{"compound": "ZnFe", "space_group": "P4/mmm, #123", "method": "r²SCAN", "bulk modulus [GPa]": 139}